Calculated properties

Compound, Space group, System, measured, Theory, Remark, Result
Au5CoSn6, P-3m1, -, -, DFT-r2SCAN, -, DOS near EF (about ±0.4 eV) 0.414 states/eV per atom
CN3Ti8, P2/m, -, -, DFT-PBE, -, DOS near EF (about ±0.4 eV) 0.550 states/eV per atom
TiCrC2, Fd-3m, -, -, DFT-PBE, -, DOS near EF (about ±0.4 eV) 0.615 states/eV per atom; spin polarization near the Fermi level 30.62 %; largest atomic spin magnetic moment 0.909 μ_B
Al2CoRu, P4mm, -, -, DFT-PBE, -, DOS near EF (about ±0.4 eV) 0.623 states/eV per atom
As7GeZr4, Pm, in the Zr4GeSb7 lattice, -, DFT-r2SCAN, -, DOS near EF (about ±0.4 eV) 0.285 states/eV per atom
CrO6Pb2Tl2, I4/mmm, in the Tl2Pb2CuO6 lattice, -, DFT-r2SCAN, -, DOS near EF (about ±0.4 eV) 0.429 states/eV per atom; spin polarization near the Fermi level 38.99 %; largest atomic spin magnetic moment 1.671 μ_B
S4TaW, P-3m1, -1.2% (0001) biaxial strain, -, PBE+D3(BJ), -, DOS near EF (about ±0.4 eV) 0.318 states/eV per atom; ΔE vs. the undeformed cell 4.944 meV per atom; average in-plane stress (tensile positive) -3.554 GPa
ordered SnS0.25Se0.25Te1.5, Pm, in the Mo4SSeTe6 lattice, -, r2SCAN+rVV10, "doubtful: the cells may differ in a second way, such as a distortion that only some of them made, so their differences needn't come from the stated change", DOS near EF (about ±0.4 eV) 0.539 states/eV per atom
Hf2N7Ru5, C2/m, -, -, DFT-PBE, -, DOS near EF (about ±0.4 eV) 0.485 states/eV per atom
InLiSe, C2/m, -, -, DFT-PBEsol, -, DOS near EF (about ±0.4 eV) 0.155 states/eV per atom
Co8MoNb2Ta, R3m, -1% (0001) biaxial strain, -, DFT-PBEsol, -, DOS near EF (about ±0.4 eV) 1.467 states/eV per atom; spin polarization near the Fermi level -1.78 %; largest atomic spin magnetic moment 0.097 μ_B; ΔE vs. the undeformed cell 4.387 meV per atom; average in-plane stress (tensile positive) -5.507 GPa
ordered Sn0.5Si2.5Ge2C, Pm, -, -, optB88-vdW, doubtful, DOS near EF (about ±0.4 eV) 0.224 states/eV per atom
HfTaC2, Cm, "-3% biaxial strain in the (001) plane, other dimensions held", -, DFT-PBE, -, DOS near EF (about ±0.4 eV) 0.249 states/eV per atom; ΔE vs. the undeformed cell 52.07 meV per atom; average in-plane stress (tensile positive) -25.29 GPa
filled skutterudite CaOs4Sb12, Im-3, -, -, r2SCAN+D3(BJ), doubtful, DOS near EF (about ±0.4 eV) 0.507 states/eV per atom
Sn5Ge11, Pmm2, +1.5% biaxial strain in the (010) plane, -, DFT (LDA), -, DOS near EF (about ±0.4 eV) 0.075 states/eV per atom
Mn3AlC, Pm-3m, spins alternating (111) planes, "Mn3AlC (perovskite type, Pm-3m): ordered moment = 1.25 μB (for Mn)", DFT (LDA), -, DOS near EF (about ±0.4 eV) 0.875 states/eV per atom; largest atomic spin magnetic moment 1.733 μ_B
Al3Cr2Hf3, P63/mcm, -, -, DFT-PBEsol, -, DOS near EF (about ±0.4 eV) 0.799 states/eV per atom
CTa, P3m1, -, -, DFT-r2SCAN, -, DOS near EF (about ±0.4 eV) 0.415 states/eV per atom
NbS2Se6W3, P3m1, +1.2% (0001) biaxial strain, -, r2SCAN+D3(BJ), -, DOS near EF (about ±0.4 eV) 0.212 states/eV per atom; ΔE vs. the undeformed cell 4.619 meV per atom; average in-plane stress (tensile positive) 2.969 GPa
MoReS3Se, Pmm2, uniaxial [010] strain of -0.8%, -, rev-vdW-DF2, -, DOS near EF (about ±0.4 eV) 0.442 states/eV per atom; ΔE vs. the undeformed cell 0.278 meV per atom; applied uniaxial stress (σ > 0 for tension) -0.446 GPa
CGe3Si2, Cm, sheared by +4.5% between the [001] and [010] axes, -, DFT-r2SCAN, "doubtful: the cells may differ in a second way, such as a distortion that only some of them made, so their differences needn't come from the stated change", DOS near EF (about ±0.4 eV) 0.080 states/eV per atom
BiMnPdSb, P3m1, +1.5% (0001) biaxial strain, -, DFT-PBEsol, -, DOS near EF (about ±0.4 eV) 0.633 states/eV per atom; largest atomic spin magnetic moment 3.446 μ_B; ΔE vs. the undeformed cell 2.463 meV per atom; average in-plane stress (tensile positive) 1.222 GPa
Fe5Pt2Ni4Ag, Pmm2, -, -, TPSS, -, DOS near EF (about ±0.4 eV) 0.770 states/eV per atom; spin polarization near the Fermi level -49.32 %; largest atomic spin magnetic moment 2.843 μ_B
MoO6Te, Pmn21, -, -, DFT-PBE, "doubtful: the average over energy may be far from the value at the Fermi level itself, and can even change the other way", DOS near EF (about ±0.4 eV) 0.174 states/eV per atom